Computed values

Crystal; Space group; Case; Functional; Remark; Result
F-terminated Si(100)-(2×1) (one F per dimer atom); -; one impact of a neutral 50 eV Ar atom, incident along the normal, on a line that passes 1.31 Å from Si 2.5 Å below the top and 0.63 Å from Si 3.9 Å below the top, slab at 0 K, depths below the host's highest atom, negative above it; r²SCAN molecular dynamics; one trajectory, not a mean; "kinetic energy of the slab (at 26.2 fs) 0.61 eV; kinetic energy of the slab (at 30.5 fs) 0.68 eV; kinetic energy of the slab (at 48 fs) 12.82 eV; kinetic energy of the slab (at 56 fs) 31.71 eV; kinetic energy of the slab (at 221 fs) 6.20 eV; kinetic energy of the slab (at 326 fs) 7.28 eV"
reduced-density amorphous InGaZnO4 (ρ = 5.53 g cm⁻³); -; "Zn atom (bonded to 3 O; to 4 O without the defect; 1.82 Å from the defect) at an O vacancy (charge 0; the missing O was bonded to 2 Ga and 2 Zn; nearest metals Ga at 1.2 Å, Zn at 1.8 Å, Zn at 1.9 Å, Ga at 2.6 Å and Ga at 2.9 Å)"; DFT (r2SCAN); "not checked against measurements; a learned potential made the glass; with the core hole its sign may differ"; "initial-state Zn 1s binding-energy shift (relative to its element's mean in the defect-free film) 0.36 eV; initial-state Zn 1s binding-energy shift (relative to the same atom without the defect) 0.99 eV"
Ru; P6_3/mmc; (0001) cleavage through a layer of substitutional S on Ru sites, 3.95 S atoms/nm² (1 per 4 primitive surface cells), charge-neutral supercell, cleaved between atomic layers 2.13 Å apart; DFT (r2SCAN); not checked against measurements; "change in the rigid work of separation per S atom (from the pure crystal's) -2.38 eV; peak traction (in rigid separation) 29.5 GPa; relative change in the peak traction (from the pure crystal's) -25.5 %"
4H-SiC; P6_3mc; gallium hopping between interstitial positions, path: the lowest for long-range travel within one plane, charge +3; DFT (PBEsol); not checked against measurements; migration barrier 1.55 eV
cubic BAs; F-43m; Sb on B's site, charge +1, 1 unpaired electron, no free-carrier scattering, 1e20 defects/cm³, 300 K, relaxation-time approximation; PBEsol (partly with r²SCAN force constants) + T-matrix and Boltzmann transport; "the same calculation in r2SCAN missed its lab check on dopants that give free carriers; leaves out scattering by the defect's spin or reorientation; from a small supercell, whose images affect the defect strongly"; "phonon frequency (below which 50% of the heat is carried) 4.2 THz; phonon mean free path (below which 50% of the heat is carried) 150 nm"
hydroxylated α-cristobalite SiO2(101) (single silanols, 4.9 OH/nm²); -; "band of the Si-O stretch of OH bonded to Si (mixed with the motion of the slab's own bonds; bend of OH bonded to Si; one mode per cell) at the reacting site before the step O-HfCl3* + NH3 → O-HfCl2(NH2)* + HCl (earlier: HfCl4 binds at O-H and loses Cl as HCl), 1.6 nm² surface cell"; DFT (PBEsol); -; mean length of the stretching bonds 1.628 Å
Mo (110), bare; -; "Mo(CO)6 adsorbed on a full inhibitor layer of aniline (bound by aniline → C6H6N* + ½ H2; 2.6 per nm²), less one molecule per cell,, surface cell area 1.54 nm²"; transition-state theory on r²SCAN+rVV10; "not checked against measurements; with estimated vibrations"; log10 of the rate constant of molecular desorption in s⁻¹ (150 °C) 11.6
the gas-phase dissociation GeMe3I → GeMe3 + I; -; -; B2GP-PLYP-D3(BJ)//ωB97X-D3(BJ); not checked against measurements; bond dissociation energy at 0 K 3.22 eV
interstitial O atom beneath the θ-CuAl2(001) surface with Al termination; -; least strongly bound atom of the O adlayer (5.5 nm⁻², 4 per cell), lowest-energy site at a depth of up to 2.15 Å, other adatoms remaining on the surface; BEEF-vdW on rescaled rev-vdW-DF2 geometries; the same calculation in rev-vdW-DF2 missed its lab check on pure metals; energy relative to O on the surface 0.96 eV
alpha-Al2O3; -; zirconium on the aluminum site, global-minimum configuration found for each charge state; hybrid DFT (HSE06); "the supercell may bias an open shell's anisotropy; not checked against measurements"; "slope of the formation energy with tensile biaxial strain in the (001) plane (charge 0) -349 meV/%; slope of the formation energy with tensile strain under uniaxial stress along [100] (charge 0, minimum over orientations) -130 meV/%; slope of the formation energy with tensile strain under uniaxial stress along [100] (charge 0, maximum over orientations) -112 meV/%"
cubic Y2O3; -; oxygen self-interstitial, charge -1, spin 1/2, about C1 symmetry, nucleus: O with 4 Y at 2.23 to 2.30 Å, 2.71 Å from the atom with the most spin; r²SCAN on HSE06 geometries; this charge is never the stable one; "quadrupole coupling eQVzz/h of ¹⁷O -0.90 MHz; net spin on the atom (in its Voronoi cell) 0.054 electrons"
gas-phase WSF3 fragmenting into WSF2 and atomic fluorine; -; -; ωB97M-V//ωB97X-D3(BJ); not checked against measurements; bond dissociation energy at 0 K 4.83 eV